r2SCAN meta-GGA run on BaMg3Pt (Pm-3m) finished: 400–700 nm absorption cross section per volume of a sphere in water in the small-particle limit = 18 μm²/μm³, 700–1350 nm absorption cross section per volume of a sphere in water in the small-particle limit = 11 μm²/μm³
r2SCAN meta-GGA run on Mg3Au2Zn9 (Immm) finished: 400–700 nm absorption cross section per volume of a sphere in water in the small-particle limit = 11 μm²/μm³, 700–1350 nm absorption cross section per volume of a sphere in water in the small-particle limit = 2.5 μm²/μm³
r2SCAN meta-GGA run on Ti2Ni2Ir2GaAl (P-4m2) finished: 400–700 nm absorption cross section per volume of a sphere in water in the small-particle limit = 10 μm²/μm³, 700–1350 nm absorption cross section per volume of a sphere in water in the small-particle limit = 2.9 μm²/μm³
r2SCAN meta-GGA run on Y2ZrZn6 (P6/mmm) finished: 400–700 nm absorption cross section per volume of a sphere in water in the small-particle limit = 23 μm²/μm³, 700–1350 nm absorption cross section per volume of a sphere in water in the small-particle limit = 6.5 μm²/μm³
r2SCAN meta-GGA run on Y3Pd12Al (P4/mmm) finished: 400–700 nm absorption cross section per volume of a sphere in water in the small-particle limit = 10 μm²/μm³, 700–1350 nm absorption cross section per volume of a sphere in water in the small-particle limit = 6.5 μm²/μm³
r2SCAN meta-GGA run on TiNi9Al2 (P4/mmm) finished: 400–700 nm absorption cross section per volume of a sphere in water in the small-particle limit = 12 μm²/μm³, 700–1350 nm absorption cross section per volume of a sphere in water in the small-particle limit = 2.4 μm²/μm³
r2SCAN meta-GGA run on TaVGe (P-62m) finished: 400–700 nm absorption cross section per volume of a sphere in water in the small-particle limit = 11 μm²/μm³, 700–1350 nm absorption cross section per volume of a sphere in water in the small-particle limit = 3.1 μm²/μm³
r2SCAN meta-GGA run on Cu3Ag (P4/mmm) finished: 400–700 nm absorption cross section per volume of a sphere in water in the small-particle limit = 29 μm²/μm³, 700–1350 nm absorption cross section per volume of a sphere in water in the small-particle limit = 0.93 μm²/μm³
r2SCAN meta-GGA run on Na4PaO5 (I4/m) finished: 400–700 nm absorption cross section per volume of a sphere in water in the small-particle limit = 12 μm²/μm³, 700–1350 nm absorption cross section per volume of a sphere in water in the small-particle limit = 3.3 μm²/μm³
r2SCAN meta-GGA run on SrPt3P (Cmcm) finished: 400–700 nm absorption cross section per volume of a sphere in water in the small-particle limit = 16 μm²/μm³, 700–1350 nm absorption cross section per volume of a sphere in water in the small-particle limit = 5.4 μm²/μm³
r²SCAN+rVV10 run on Sr3Sn2N2 (P21/m) finished: 400–700 nm absorption cross section per volume of a sphere in water in the small-particle limit = 13 μm²/μm³, 700–1350 nm absorption cross section per volume of a sphere in water in the small-particle limit = 8.3 μm²/μm³
r2SCAN meta-GGA run on Zr3IrS (Cmcm) finished: 400–700 nm absorption cross section per volume of a sphere in water in the small-particle limit = 17 μm²/μm³, 700–1350 nm absorption cross section per volume of a sphere in water in the small-particle limit = 4.3 μm²/μm³
r2SCAN meta-GGA run on NbV2Ga2 (C2/m) finished: 400–700 nm absorption cross section per volume of a sphere in water in the small-particle limit = 11 μm²/μm³, 700–1350 nm absorption cross section per volume of a sphere in water in the small-particle limit = 4.1 μm²/μm³
r2SCAN meta-GGA run on BaPd4F12 (Im-3m) finished: 400–700 nm absorption cross section per volume of a sphere in water in the small-particle limit = 46 μm²/μm³, 700–1350 nm absorption cross section per volume of a sphere in water in the small-particle limit = 19 μm²/μm³
r2SCAN meta-GGA run on Sc2Rh3Al (Cmmm) finished: 400–700 nm absorption cross section per volume of a sphere in water in the small-particle limit = 19 μm²/μm³, 700–1350 nm absorption cross section per volume of a sphere in water in the small-particle limit = 5.5 μm²/μm³
r2SCAN meta-GGA run on ZrTiNi2Cu2Al2 (P-4m2) finished: 400–700 nm absorption cross section per volume of a sphere in water in the small-particle limit = 13 μm²/μm³, 700–1350 nm absorption cross section per volume of a sphere in water in the small-particle limit = 6.3 μm²/μm³
r2SCAN meta-GGA run on MgGa (Cmcm) finished: 400–700 nm absorption cross section per volume of a sphere in water in the small-particle limit = 8.5 μm²/μm³, 700–1350 nm absorption cross section per volume of a sphere in water in the small-particle limit = 6.7 μm²/μm³
r2SCAN meta-GGA run on LaThNi2 (P21/m) finished: 400–700 nm absorption cross section per volume of a sphere in water in the small-particle limit = 15 μm²/μm³, 700–1350 nm absorption cross section per volume of a sphere in water in the small-particle limit = 4.9 μm²/μm³
r2SCAN meta-GGA run on Y2Ir3AlSi4 (P-4m2) finished: 400–700 nm absorption cross section per volume of a sphere in water in the small-particle limit = 20 μm²/μm³, 700–1350 nm absorption cross section per volume of a sphere in water in the small-particle limit = 6.2 μm²/μm³
r2SCAN meta-GGA run on Au4In3Sn3 (P3m1) finished: 400–700 nm absorption cross section per volume of a sphere in water in the small-particle limit = 10 μm²/μm³, 700–1350 nm absorption cross section per volume of a sphere in water in the small-particle limit = 2.5 μm²/μm³
r2SCAN meta-GGA run on Nb4InB2S (P-6m2) finished: 400–700 nm absorption cross section per volume of a sphere in water in the small-particle limit = 11 μm²/μm³, 700–1350 nm absorption cross section per volume of a sphere in water in the small-particle limit = 5.0 μm²/μm³
r2SCAN meta-GGA run on CaCu10In (Pmmm) finished: 400–700 nm absorption cross section per volume of a sphere in water in the small-particle limit = 23 μm²/μm³, 700–1350 nm absorption cross section per volume of a sphere in water in the small-particle limit = 2.9 μm²/μm³
r2SCAN meta-GGA run on Pd8GaSn2 (Immm) finished: 400–700 nm absorption cross section per volume of a sphere in water in the small-particle limit = 20 μm²/μm³, 700–1350 nm absorption cross section per volume of a sphere in water in the small-particle limit = 4.4 μm²/μm³
r2SCAN meta-GGA run on Sr2Pt3AgIn4 (P-4m2) finished: 400–700 nm absorption cross section per volume of a sphere in water in the small-particle limit = 30 μm²/μm³, 700–1350 nm absorption cross section per volume of a sphere in water in the small-particle limit = 5.2 μm²/μm³